First-principles data

| Compound | Symmetry | Case | Theory | Remark | Result |
|---|---|---|---|---|---|
| KYAl₈ intermetallic | No. 12 | - | LDA | - | density of states within about 0.2 eV of the Fermi energy 0.296 states/eV per atom |
| Pt₃Hg intermetallic | No. 221 | +0.8% isotropic strain within the (111) plane | WC | - | density of states within about 0.2 eV of the Fermi energy 1.011 states/eV per atom; avg. Fermi velocity v_F 3.783 10⁵ m/s |
| hafnium nickel silicide HfNi₂Si₂ | No. 139 | +2.4% isotropic strain within the (001) plane | GGA-PBE | - | density of states within about 0.2 eV of the Fermi energy 0.485 states/eV per atom; strain energy 9.623 meV/atom; mean in-plane stress (negative in compression) 4.724 GPa |
| RuNiBi2 | P-3m1 | +0.8% biaxial strain in the (0001) plane | GGA-PBEsol | - | density of states within about 0.2 eV of the Fermi energy 0.746 states/eV per atom |
| ordered Hf₀.₈Ti₀.₂N | No. 139 | +1% isotropic strain within the (001) plane | r²SCAN | - | density of states within about 0.2 eV of the Fermi energy 0.348 states/eV per atom; strain energy 4.247 meV/atom; mean in-plane stress (negative in compression) 6.120 GPa |
| tantalum niobium nitride Ta₂NbN₃ | No. 174 | - | WC | doubtful | density of states within about 0.2 eV of the Fermi energy 0.110 states/eV per atom |
| ordered Ta₀.₅Nb₀.₅C | No. 123 | at the lattice parameters of TaNbN₂ | GGA-PBE | doubtful | density of states within about 0.2 eV of the Fermi energy 0.329 states/eV per atom |
| ordered Si₀.₅Ge₀.₂₅Sn₀.₂₅ | No. 160 | uniaxial [0001] strain of +0.5% | GGA-PBE | - | density of states within about 0.2 eV of the Fermi energy 0.063 states/eV per atom |
| barium titanium molybdenum oxide Ba₂TiMoO₆ | No. 123 | - | WC | - | density of states within about 0.2 eV of the Fermi energy 0.270 states/eV per atom |
| FePb₂ intermetallic | No. 136 | - | GGA-PBE | - | density of states within about 0.2 eV of the Fermi energy 1.074 states/eV per atom; electron spin polarization in an energy window around E_F -59.29 %; maximum local spin moment 1.651 μB |
| YPd2B2C | I4/mmm | on the lattice of YNi2B2C | LAK | - | density of states within about 0.2 eV of the Fermi energy 0.344 states/eV per atom |
| potassium lanthanum niobium oxide KLaNb₂O₆ | No. 123 | sheared by +5.4% between the [001] and [100] axes | GGA-PBEsol | - | density of states within about 0.2 eV of the Fermi energy 0.287 states/eV per atom |